Simulation summary

V4Mo5 in I4/mmm, #139 by r2SCAN+SOC -> mean density of states in a window of roughly ±0.2 eV centred on EF 0.653 states/eV per atom
BaRh2Sb (10-10) surface in R-3m, #166, 5.2 Å film by EV93 -> mean density of states in a window of roughly ±0.2 eV centred on EF 0.850 states/eV per atom
InGa3 in I4/mmm by HISS -> mean density of states in a window of roughly ±0.2 eV centred on EF 0.317 states/eV per atom, average Fermi velocity 17.68 10⁵ m/s
VP4, (001) film, about 8 Å thick, with Sb for the outermost P by r2SCAN -> mean density of states in a window of roughly ±0.2 eV centred on EF 0.371 states/eV per atom
Au4InGa2, film, in (10-11) orientation,, about 11 Å thick (on the ordered crystal's own axes), with Sn for the outermost Ga by N12 -> mean density of states in a window of roughly ±0.2 eV centred on EF 0.377 states/eV per atom
Nb2Ru3In (110) surface in P4/mmm, #123, 6.7 Å film by vdW-DF-cx -> mean density of states in a window of roughly ±0.2 eV centred on EF 0.680 states/eV per atom
MgPtPdGe (110) surface in F-43m, #216, 6.6 Å film by r2SCAN+rVV10 (remark: doubtful) -> mean density of states in a window of roughly ±0.2 eV centred on EF 0.482 states/eV per atom
PdNiCu in I4mm, #107 by r2SCAN -> mean density of states in a window of roughly ±0.2 eV centred on EF 1.091 states/eV per atom, average Fermi velocity 2.977 10⁵ m/s, spin polarisation near the Fermi level -68.12 %, maximum local spin moment 0.737 μB
Ba5Ca (010) surface in Amm2, #38, 8.5 Å film by LDA -> mean density of states in a window of roughly ±0.2 eV centred on EF 0.998 states/eV per atom
Sc3Rh2Pt (110) surface in P4/mmm, #123, 9.1 Å film by AM05 (remark: doubtful) -> mean density of states in a window of roughly ±0.2 eV centred on EF 0.550 states/eV per atom
Ti5Rh4Pt in P4/mmm, #123 by r2SCAN -> mean density of states in a window of roughly ±0.2 eV centred on EF 1.072 states/eV per atom
BaCuSi (001) surface in P2_13, #198, 13.1 Å film by HSE06 -> mean density of states in a window of roughly ±0.2 eV centred on EF 0.465 states/eV per atom
Ta2Ti3C5 (010) surface in Immm, #71, 4.4 Å film by HSE06 -> mean density of states in a window of roughly ±0.2 eV centred on EF 0.273 states/eV per atom
CaPt2In in P63/mmc by HSE06 -> mean density of states in a window of roughly ±0.2 eV centred on EF 0.344 states/eV per atom
CsSnSb in C2/m, #12 by WC -> mean density of states in a window of roughly ±0.2 eV centred on EF 0.154 states/eV per atom
Hf5TiRh4 in P4/mmm by PBEsol -> mean density of states in a window of roughly ±0.2 eV centred on EF 0.813 states/eV per atom, polycrystalline shear modulus in the Voigt-Reuss-Hill approximation 53.63 GPa, isotropic Young's modulus in the Voigt–Reuss–Hill (VRH) scheme 145.8 GPa, C11 228.1 GPa, C12 171.7 GPa, C13 128.3 GPa
SrIr2Si2, film, in (100) orientation,, about 8 Å thick (on the ordered crystal's own axes) by r2SCAN -> mean density of states in a window of roughly ±0.2 eV centred on EF 0.530 states/eV per atom
MgLaPd2Ge2 in P-3m1, (10-10) surface, 15.0 Å film by optB86b-vdW -> mean density of states in a window of roughly ±0.2 eV centred on EF 0.583 states/eV per atom
LaZnSi (11-20) surface in P-6m2, #187, 16.7 Å film by r2SCAN -> mean density of states in a window of roughly ±0.2 eV centred on EF 0.755 states/eV per atom
Co5GeSi4 in P4/m, #83 by BEEF-vdW -> mean density of states in a window of roughly ±0.2 eV centred on EF 0.661 states/eV per atom
Sc3Rh (010) surface in Pnma, #62, 12.6 Å film by PBEsol -> mean density of states in a window of roughly ±0.2 eV centred on EF 1.310 states/eV per atom
CoPt5Ni4 in P4/mmm, (110) surface, 3.8 Å film by PBEsol -> mean density of states in a window of roughly ±0.2 eV centred on EF 1.631 states/eV per atom, spin polarisation near the Fermi level -48.36 %, maximum local spin moment 2.068 μB
Mn2FePdNi2 in P4mm, #99 by r2SCAN+rVV10 -> mean density of states in a window of roughly ±0.2 eV centred on EF 0.459 states/eV per atom, spin polarisation near the Fermi level -41.42 %, maximum local spin moment 3.967 μB
Mg2Ga (10-11) surface in P6_3/mmc, #194, 10.6 Å film by v2-sregTM -> mean density of states in a window of roughly ±0.2 eV centred on EF 0.401 states/eV per atom